DFT results

compound	space group	method	formation energy [eV atom⁻¹]
LiCa3Ni	Pnma	DFT-r2SCAN	0.0